{"compound": "WAlGe", "space_group": "P3212", "method": "r²SCAN", "net magnetization [Bohr magnetons per atom]": 0.00}
{"compound": "Ti4ZnN3", "space_group": "P63/mmc", "method": "r²SCAN", "net magnetization [Bohr magnetons per atom]": 0.00}
{"compound": "Ga2MgEr2", "space_group": "P4/mbm", "method": "r²SCAN", "remark": "4f moments left out", "net magnetization [Bohr magnetons per atom]": 0.00}
{"compound": "TaTiC2", "space_group": "P4/mmm", "method": "r²SCAN", "net magnetization [Bohr magnetons per atom]": 0.00}
{"compound": "Ni7Mo9P6", "space_group": "P-1", "method": "r²SCAN", "net magnetization [Bohr magnetons per atom]": 0.00}
{"compound": "OsNiY", "space_group": "Imma", "method": "r²SCAN", "remark": "the magnetic order is undecided", "net magnetization [Bohr magnetons per atom]": 0.07}
{"compound": "AlCo4Mn3", "space_group": "I4/mmm", "method": "r²SCAN", "net magnetization [Bohr magnetons per atom]": 1.50}
{"compound": "ZrSc2Te4", "space_group": "C2/m", "method": "r2SCAN+rVV10", "net magnetization [Bohr magnetons per atom]": 0.00}
{"compound": "Ni6Fe5Ge", "space_group": "Immm", "method": "r²SCAN", "net magnetization [Bohr magnetons per atom]": 1.50}
{"compound": "V6Ga2H", "space_group": "P-4m2", "method": "r²SCAN", "net magnetization [Bohr magnetons per atom]": 0.06}
{"compound": "C49 zirconium disilicide", "method": "r²SCAN", "net magnetization [Bohr magnetons per atom]": 0.00}
{"compound": "Pt2B", "space_group": "P63/mmc", "method": "r²SCAN", "net magnetization [Bohr magnetons per atom]": 0.00}
{"compound": "Zn2SiO4", "space_group": "Pbca", "method": "r²SCAN", "net magnetization [Bohr magnetons per atom]": 0.00}
{"compound": "orthorhombic Ba2SiO4", "space_group": "Pnma", "method": "r²SCAN", "net magnetization [Bohr magnetons per atom]": 0.00}
{"compound": "Ti9ScN9", "space_group": "P-1", "method": "r²SCAN", "net magnetization [Bohr magnetons per atom]": 0.00}
{"compound": "Os2PrSi2", "space_group": "I4/mmm", "method": "r²SCAN", "remark": "4f moments left out", "net magnetization [Bohr magnetons per atom]": 0.00}
{"compound": "Si2Se", "space_group": "Cmcm", "method": "r2SCAN+rVV10", "net magnetization [Bohr magnetons per atom]": 0.00}
{"compound": "Hf5Te4", "space_group": "I4/m", "method": "r²SCAN", "net magnetization [Bohr magnetons per atom]": 0.00}
{"compound": "Sb10Se3", "space_group": "R-3m", "method": "r2SCAN+rVV10", "net magnetization [Bohr magnetons per atom]": 0.00}
{"compound": "sodium trihydrogen selenite", "space_group": "P21/c", "method": "r2SCAN+rVV10", "net magnetization [Bohr magnetons per atom]": 0.00}
{"compound": "WTa", "space_group": "Cmmm", "method": "r²SCAN", "net magnetization [Bohr magnetons per atom]": 0.00}
{"compound": "ordered CuGa0.5Al0.5Se2", "space_group": "I-4", "method": "r²SCAN", "net magnetization [Bohr magnetons per atom]": 0.00}
{"compound": "AgEuCaSi3", "space_group": "Fmmm", "method": "r²SCAN", "net magnetization [Bohr magnetons per atom]": 0.00}
{"compound": "Ti2NbGa", "space_group": "Cmcm", "method": "r²SCAN", "net magnetization [Bohr magnetons per atom]": 0.00}